Simulation summary

crystal	symmetry	functional	electronic density of states near the Fermi level (within about 0.4 eV) [states/eV per atom]
Cu₂PdAuSn₂	P4/nmm	DFT-r2SCAN	0.322